DFT results

formula, space group, case, functional, result
PrSCl, "P4/nmm, no. 129", -, DFT-PBEsol, largest atomic spin magnetic moment 1.923 Bohr magnetons
NbPt2Se6, "C2/m, no. 12", -, rev-vdW-DF2, N(E) within ~0.2 eV of E_F 0.612 states/eV per atom
Mn2Pd4InSn, "R-3m, no. 166", ferromagnetic (0001) planes stacked antiferromagnetically, BEEF-vdW, net spin moment 0.00 μB per atom
GeSb6S10, "R-3m, no. 166", -, B1WC, computed E_g 0.95 eV